[LC-ωPBE-D3(BJ)/SMD//B3LYP-D4 with no outer waters] reaction [Ba(H2O)9]²⁺ + NH3 ⇌ [Ba(NH3)(H2O)8]²⁺ + H2O in aqueous solution (remark: the same calculation in ωB97M-V/SMD missed its lab check; the method's mean absolute error on like measurements is 8.8 log units): lg K for complex formation at 25 °C = -0.9
[dielectric-dependent r2SCAN hybrid on r2SCAN geometries] hexagonal GaN [P63mc, no. 186], interstitial Mg at the threading mixed (a+c) dislocation, Burgers vector 1/3⟨11-23⟩, line along [0001], glide plane (1-100), lowest core structure found, one defect per 10.4 Å of line (remark: the same calculation in r2SCAN missed its lab check in Si; the core shifts or is rebuilt, so it depends on the defects' spacing; may not be converged with the cell's size): defect–dislocation binding energy at midgap EF, q = 0 at the core and q = +2 in the bulk, positive for attraction = 4.24 eV
[DFT-PBEsol] perovskite CaTiO3 with 1 Nb for Ti and 1 N for O in 8 formula units, lowest arrangement found, stress-free, space group P1, pseudocubic axes a ≤ b ≤ c (remark: not checked against measurements; functionals disagree on how polar it is; the cell is polar, so this may be a frozen ferroelectric's response; includes local shifts around the defects): ionic polarisation (point-charge model, formal valences) = 12.5 μC/cm2
[DFT (r2SCAN)] Pbca HfO2 doped with 6.25% Si on the cation sublattice plus 1.56% uncompensated vacancies on the O sublattice, stress-free, one quasi-random Hf30Si2O63 cell (remark: not checked against measurements): energy above the polar orthorhombic phase (Pca2_1) = 6.9 meV per formula unit
[RPBE ΔSCF on r2SCAN+rVV10 geometries] clean Co(0001) surface, Cl atom (in Cl2Si; bonded to Si; one of 2 alike) of reacted SiH2Cl2 (split into Cl2Si (on Co) and 2 × H (on Co)), coverage 1.19 per nm² (remark: its lab check passed, but had no case like this; other products may be lower): Cl 2p3/2 core-level binding energy relative to EF (calibrated against one experimental peak) = 199.02 eV
[hybrid DFT (HSE06)] α-Al2O3 [R-3c], Ni on Al's site, in its lowest form at each charge (remark: not checked against measurements): ΔE^f (q = +1, EF = Ev, hydrostatic, ΔV/V0 = -1.5%) = -6 meV, ΔE^f (q = +1, EF = Ev, hydrostatic, ΔV/V0 = +1.5%) = 6 meV, formation enthalpy change of the defect in charge state +1 with -2% equibiaxial strain in the (001) plane, Fermi energy at the valence-band edge = 34 meV, formation enthalpy change of the defect in charge state +1 with +2% equibiaxial strain in the (001) plane, Fermi energy at the valence-band edge = 156 meV, strain-induced shift in formation energy for the lowest-energy defect orientation, uniaxial stress along [100], -1% strain, q = +1, EF = E_VBM = 9 meV, strain-induced shift in formation energy for the lowest-energy defect orientation, uniaxial stress along [100], +1% strain, q = +1, EF = E_VBM = 30 meV
[DFT (r2SCAN)] non-crystalline Ga-Zn oxide of metal composition Ga:Zn = 1:5, Ga atom (with a share of the trapped electrons; neighbours O at 1.82, 1.88 and 1.89 Å; nearest metal Ga at 2.59 Å; 1.58 Å from the defect) at an O vacancy (charge 0; the missing O was bonded to 2 Ga and 1 Zn; nearest metals Ga at 1.4 Å, Ga at 1.6 Å, Zn at 1.7 Å, Zn at 3.3 Å and Zn at 3.4 Å) (remark: not checked against measurements; a learned potential made the glass; with the core hole its sign may differ): initial-state Ga 1s core-level shift (CLS) from the mean Ga binding energy in the defect-free film = 0.52 eV, change in the atom's initial-state Ga 1s binding energy on introducing the defect = 0.49 eV
[DFT (r2SCAN)] non-crystalline In-Zn oxide of metal composition In:Zn = 1:5, H atom (neighbours Zn at 1.64 Å (which has 3 O), Zn at 1.71 Å (3 O); nearest O at 2.54 and 2.58 Å) at interstitial H (charge -1; as H on metal; nearest metals Zn at 1.6 Å, Zn at 1.7 Å, Zn at 2.4 Å, Zn at 2.6 Å and Zn at 3.1 Å) (remark: such values missed their lab check, which had only other elements; a learned potential made the glass; usually not the lowest form at this charge): ²H quadrupole coupling C_Q (eQV_zz/h) = 0.077 MHz, quadrupolar asymmetry parameter ηQ = 0.10
[ωB97M-V//ωB97X-D3(BJ)] dissociation of gaseous PH(NH2)⁺ into P(NH2) and H⁺ (remark: not checked against measurements; a ground state's spin is unsure): 0 K dissociation energy = 9.44 eV
[r2SCAN+rVV10] a-AlN, one Ne atom, at one cell's lowest site, centred 1.57 Å from the nearest atom of the undisturbed glass, closest contact Ne to Al 2.26 Å, at rest (remark: a learned potential made the glass; bonds of the glass change; counted from a lower form of the glass): net Bader charge of the neon atom = -0.10 e, maximum displacement magnitude among the glass matrix atoms = 1.51 Å, deformation energy of the glass = 0.26 eV
[PBEsol + Boltzmann transport with a constant relaxation time] tetragonal NbBe12 [I4/mmm, no. 139], r2SCAN structure (remark: the same calculation in r2SCAN missed its lab check on Hall coefficients for a constant mean free path): weak-field ordinary Hall coefficient at 295 K with the magnetic field along the a axis = 4.37 ×10⁻¹⁰ m³/C, 295 K low-field ordinary Hall coefficient (B along c, electrons negative, holes positive) = 8.74 ×10⁻¹⁰ m³/C, orientation-averaged normal Hall coefficient at 295 K (low field, negative for n-type conduction) = 5.83 ×10⁻¹⁰ m³/C
[scalar-relativistic ωB97M-V] free pair of neutral neon and scandium atoms, lowest electronic state found, relative to the separate atoms (remark: not checked against measurements): pair potential V(r) at r = 1.5 Å = 5.780 eV, pair potential V(r) at r = 1.6 Å = 3.719 eV, pair potential V(r) at r = 1.8 Å = 1.620 eV, pair potential V(r) at r = 2 Å = 0.819 eV, pair potential V(r) at r = 2.2 Å = 0.488 eV, pair potential V(r) at r = 2.4 Å = 0.313 eV
[DFT-PBEsol] S substituting for Si at the Σ3 (112)[1-10] symmetric tilt grain boundary in fluorite CoSi2, 0.96 solute atoms per nm² (remark: not checked against measurements): lowest segregation energy relative to the same kind of site in bulk CoSi2 (negative if bound) = -0.24 eV
[PBEsol (partly with r2SCAN force constants) + T-matrix and Boltzmann transport] zinc-blende GeSi [F-43m], B on Ge's site, ordered model, charge -1, no free-carrier scattering, 1e20 defects/cm³ (remark: the same calculation in r2SCAN missed its lab check on dopants that give free carriers; the real, disordered material conducts heat much less well): κL reduction at 300 K = 39 %, thermal resistivity increment ΔW (300 K) = 5.8 m K/kW
[r2SCAN+rVV10] shorted PbTiO3 FeCAP (P4mm phase, (001) orientation) with RuO2-terminated SrRuO3(001) on both sides, 25 cation planes thick, ending in PbO, cubic perovskite SrRuO3 strained to fit the film, abrupt single-domain model, planes counted from the interface that the polarization points away from (remark: not checked against measurements): layer-resolved density of states at EF for cation layer 7 = 9.8e-07 per eV per cation, layer-resolved density of states at EF for cation layer 8 = 7e-07 per eV per cation, layer-resolved density of states at EF for cation layer 9 = 5.6e-08 per eV per cation, layer-resolved density of states at EF for cation layer 10 = 4.7e-08 per eV per cation, layer-resolved density of states at EF for cation layer 11 = 4.4e-09 per eV per cation, layer-resolved density of states at EF for cation layer 12 = 1.4e-08 per eV per cation
[harmonic transition-state theory on r2SCAN+rVV10//rev-vdW-DF2] AlClI3_ads → AlI3_ads + Cl_ads on aluminum-terminated theta-phase CuAl2(001) (remark: the same calculation in rev-vdW-DF2 missed its lab check on barriers; no saddle was found on the path): lg(k_rev/s⁻¹) at 300 °C, site-normalised, unit coverages = 10.8
[DFT (r2SCAN)] an N dangling bond (backed by two Si) near the interface of Si3N4 on the polar faces of GaN, 3.3 Å into the amorphous Si3N4 from interface 2, the N face, (000-1), of GaN against Si3N4, total charge 0, reaction: N-H → bare N + H on a nearby anion (remark: one path at one site in one model; the reactants have a lower arrangement; only H's modes are counted; not checked against measurements): ZPE(TS) − ZPE(initial state), H isotope = -0.129 eV, ZPE(TS) − ZPE(initial state), D isotope = -0.091 eV, zero-point energy correction to the reverse barrier for hydrogen = -0.134 eV, ZPVE correction to the reverse reaction barrier with D = -0.095 eV, reaction-energy shift from zero-point motion for ¹H = 0.005 eV, change in reaction energy due to zero-point energy, deuterated = 0.004 eV
[LAK on r2SCAN geometries] a-InGaZnO4 model prepared by cooling at 3 K/ps, O atom (bonded to 2 In and 1 Ga; 2.92 Å from the defect) at interstitial H (charge -1; as H on metal; nearest metals Ga at 1.6 Å, Zn at 2.0 Å, Ga at 2.7 Å, Ga at 2.8 Å and Zn at 3.0 Å) (remark: such values missed their lab check; a learned potential made the glass; usually not the lowest form at this charge): ¹⁷O NMR quadrupolar coupling parameter C_Q = 4.89 MHz
[HSE06 on r2SCAN+rVV10 geometries] slab model of the monoclinic ZrO2 (001) surface (P21/c, free-standing, 6 cation layers), with 3 H2O taken up on each face per 27 Å² cell (remark: not checked against measurements; some molecules are loosely bound and turn easily; sensitive to the arrangement of H; the k-mesh can miss a band edge): IP (surface with the higher vacuum level) = 7.91 eV, ionization energy (IE) on the side with the lower vacuum energy = 6.91 eV, electron affinity of the surface with the higher vacuum level = 2.55 eV, electron affinity of the surface with the lower vacuum level = 1.56 eV, calculated bandgap (counting any surface states) = 5.4 eV
[scalar-relativistic PBE0] free pair of neutral vanadium and xenon atoms, lowest electronic state found, head-on collision, by centre-of-mass energy (remark: not checked against measurements): closest-approach distance at 1000 eV = 0.616 Å, closest-approach distance at 3000 eV = 0.4353 Å
[LC-ωPBE-D3(BJ)/SMD//B3LYP-D4] aqueous cleavage of the Si-N bond of Si(NHSiH3)3-NH2 (a cluster model of silicon nitride) by HO2⁻ (keeping its O-O bond), 3 further explicit waters, etchant at 1 mol/L, associative path (remark: this method missed its lab check): ΔGRC relative to isolated reactants (T = 25 °C) = 8.4 kJ mol⁻¹, G(TS1) − G(separated reactants) for Si–O formation at 25 °C = 52.1 kJ mol⁻¹, free energy of intermediate 1 (adduct) at 25 °C with respect to the separated reactants = 33.1 kJ mol⁻¹, Gibbs free energy of the second transition state (H transfer) relative to the separated reactants at 25 °C = 48.4 kJ mol⁻¹, second-intermediate free energy referenced to the free reactants (adduct, 25 °C) = 13.5 kJ mol⁻¹, Gibbs energy ΔG of transition state 3 (silicon–oxygen bond formation) at 25 °C with respect to the reactants at infinite separation = 54.6 kJ mol⁻¹
[r2SCAN+rVV10] 3-atom Rh nucleus on a substrate-free MoS2 monolayer with one S vacancy for every 16 top S sites, lowest flat-lying form: minimum Rh-Rh interatomic distance in the cluster = 2.41 Å, min. distance to a surface sulfur atom = 2.30 Å, Σq_Bader over the cluster atoms = 0.18 e, cluster-projected net spin moment, Hirshfeld scheme = 0.9 Bohr magnetons, adhesion energy relative to the free cluster frozen in its supported geometry (positive = bound) = 7.21 eV
[ωB97M-V without VV10//ωB97X-D3(BJ)] gaseous InCl2(OH2), name: aquadichloroindium: electric dipole moment = 2.82 D
[HSE06-D3//r2SCAN+rVV10] PH3 adsorbed on α-cristobalite SiO2(101) with 4.9 single silanols per nm², coverage 0.61 per nm², intact (remark: the same calculation in r2SCAN+rVV10 missed its lab check): adsorption energy, negative when adsorption is favourable = -0.40 eV